Formula; Space group; System; Theory; Remark; Calculated energy band gap [eV]; lab value
(110) tetragonal Al3Zn surface; No. 123; 6.0 Å film; HISS; -; 0.0; -
monoclinic Y2OS2; No. 14; -; r2SCAN+rVV10; -; 2.9; -
(100) tetragonal La3Si2C2 surface; No. 139; 7.6 Å film; DFT (LDA); -; 0.0; -
AlFe3; -; (10-10) slab, about 9 Å thick ({10-10} on the underlying hexagonal axes), with Ni for the outermost Fe; hybrid DFT (HSE06); -; 0.0; -
NaLi2CrO4; I-42m; -; DFT (r2SCAN); doubtful: the gap is so narrow that the bands may be crossed or inverted; 0.1; -
(100) tetragonal AlGa2CuSr surface; No. 119; 8.4 Å film; MS-B86bl; -; 0.0; -
MoWVReS8; Cm; -; HSE06+D3(BJ); -; 1.0; -
(100) tetragonal In5Hf2 surface; No. 127; 15.3 Å film; DFT-PBEsol; -; 0.0; -
(10-10) trigonal Ga2Ni2YMg surface; No. 164; 10.8 Å film; vdW-DF2; -; 0.0; -
V5Mo2; C2/m; (100) surface, 4.5 Å film; DFT-PBEsol; -; 0.0; -
orthorhombic Rh7CoW; No. 42; -; DFT-PBEsol; -; 0.0; -
SrNi2P2; I4/mmm; (100) surface, 11.7 Å film; PBEsol+DMFT; -; 0.0; bulk SrNi2P2 (phase not stated): band gap 0 eV (a metal, no gap)
(11-20) trigonal BiSnAuNi surface; No. 156; 8.4 Å film; HISS; -; 0.0; -
rhombohedral GaAg2Ca; No. 166; -; MGGAC; -; 0.0; -
(001) monoclinic Ga4Pt2Y3 surface; No. 12; 15.4 Å film; mTASK; -; 0.0; -
(100) tetragonal Al4RhY2Ge2 surface; No. 139; 4.2 Å film; HISS; -; 0.0; -